First-principles data

Q: What does r²SCAN give for ScIrAl (Cmcm, no. 63)?
A: The phonon-limited resistivity at 300 K is 29.9 μΩ cm.

Q: What does r²SCAN give for ScHfN2 (R-3m)?
A: The phonon-limited resistivity at 300 K is 11.0 μΩ cm.

Task: estimate the r²SCAN result for In7SnO12 (R-3, no. 148).
Answer: phonon-limited resistivity at 300 K 12.8 μΩ cm

Task: estimate the r²SCAN result for AlZr6N4 (Cmcm, no. 63).
Answer: phonon-limited resistivity at 300 K 66.8 μΩ cm